When the In2TiO3 (100) surface in Pnma (12.0-Å-thick slab) is calculated with DFT-HSE06, the ionization potential (IP) is 4.8 eV. When the (010) surface of LuSeO3F in P21/m (13.8 Å film) is calculated with DFT-HSE06, the ionization potential (IP) is 7.6 eV. When the CaLaCuTe3 (110) surface in P21/m (7.7-Å-thick slab) is calculated with HSEsol, the ionization potential (IP) is 4.9 eV. When the (11-20) surface of Ba4N2HBr in R-3m (4.0 Å film) is calculated with HISS, the ionization potential (IP) is 2.8 eV.